| Compound | System | Method | Remark | ¹⁷O C_Q [MHz] | Asymmetry parameter of the nuclear quadrupole interaction |
|---|---|---|---|---|---|
| amorphous InGaZnO4 | O atom (bonded to 4 Zn; 3.18 Å from the defect) at an O vacancy (charge 0; the missing O was bonded to 2 In and 2 Zn; nearest metals In at 1.7 Å, Zn at 1.8 Å, In at 2.4 Å, Ga at 3.0 Å and Zn at 3.5 Å) | r2SCAN | such values missed their lab check; a learned potential made the glass; includes a lasting rearrangement of the glass | 2.47 | 0.22 |